First-principles data

TiNbCAs [P6_3mc] | r2SCAN-L | electronic DOS in a window of about ±0.2 eV centered on the Fermi energy 0.246 states/eV per atom